At the r2SCAN+rVV10 shifted to the HSE06 gap level, Ag2Al2TeSe3 (C2) shows a n(589 nm) at 6° from the a axis of 2.70, an index of refraction for b-polarized light (589 nm) of 2.73 and a principal refractive index at 589 nm (axis nearly normal to the ab plane) of 2.76.
According to DFT (r2SCAN), rhombohedral Ga$_{6}$IrNiBa$_{2}$ (No. 166) has an electronic density of states N(E$_{F}$) with SO coupling of 0.46 per eV per atom.
At the r2SCAN+rVV10 level, monoclinic ZnCa$_{2}$SbP (No. 11) shows a V$_{zz}$(Zn) of 12.0 ×10²¹ V/m², an EFG asymmetry parameter η at the Zn site of 0.52, a Zn NQCC (absolute value) of 35.5 MHz, a highest Zn NQR frequency of 10.1 MHz, a V$_{zz}$(Sb) of -4.07 ×10²¹ V/m² and an EFG asymmetry parameter η at the Sb site of 0.80.
At the r2SCAN+rVV10 level, Li2SnBr6 (R-3) shows an electron mass m* in the basal (ab) plane of 1.8 m₀ and an electron effective mass along [001] of 5.1 m₀.